First-principles data

We ran r2SCAN+rVV10 on the reaction O-H* + POCl3 → O-POCl2* + HCl (first ligand exchange) on α-cristobalite SiO2(101) with a single-silanol density of 4.9 nm⁻² (A_cell = 1.63 nm²) (remark: not checked against measurements) and found that its energy of adsorption of the unreacted species (exothermic taken as negative) is -0.68 eV, its ΔE_rxn (separated reactants → separated products) is -0.88 eV, its pre-desorption reaction energy E_rxn (vs. separated reactants) is -1.24 eV and its volatile by-product desorption energy is 0.36 eV.

When the dissociation of adsorbed O2 into 2 O adatoms on Rh(211) at an acetylacetonate coverage of 1.7 nm⁻² (1.78 nm² cell, acac: acetylacetonate) is calculated with rev-vdW-DF2 (remark: not checked against measurements; an adsorbed state may be short-lived), the energy change of the surface reaction, each species adsorbed on its own is -2.44 eV.

When the reactant complex of the gas-phase ligand exchange W(CH3)3Br2 + Al(CH3)3 → W(CH3)4Br + Al(CH3)2Br (doublet) is calculated with ωB97X-D3(BJ), the entropy difference ΔS vs. free reactants (298 K, 1 bar) is -159.3 J/(mol K), the Hirshfeld charge of the first reactant fragment is 0.26 e and the spin density summed over the first reactant's atoms is 0.99.

When an In atom (bonded to 4 O; to 5 O without the defect; 2.69 Å from the defect) at an O vacancy holding one H (charge +1; as H on metal; the missing O was bonded to 2 In and 1 Ga; nearest metals Ga at 2.0 Å, In at 2.3 Å, In at 2.7 Å, Zn at 3.7 Å and Ga at 3.8 Å) in amorphous indium gallium zinc oxide with an atomic ratio of In:Ga:Zn = 10:1:1 is calculated with r2SCAN (remark: not checked against measurements; a learned potential made the glass; without the cell's charged background, about 0.2 eV higher per unit of positive charge; with the core hole its sign may differ), the initial-state In 1s binding energy relative to the average for indium in the defect-free film is 0.38 eV and the defect-induced initial-state shift in the In 1s binding energy of the same atom is 0.30 eV.